Simulation summary

RPA@r²SCAN predicts that zinc-blende MgSe in F-43m has an energy relative to the wurtzite structure of 2.22 meV/atom. vdW-DF3-opt1 gives GaN in P42/mnm an energy relative to the wurtzite structure of 60.68 meV/atom. GGA-PBEsol gives zinc blende BeS in F-43m an energy relative to the wurtzite structure of -5.78 meV/atom. PBEsol+D3(BJ) predicts that AlN in Fm-3m (remark: doubtful: it includes the strain energy of another functional's geometry) has an energy relative to the wurtzite structure of 49.84 meV/atom.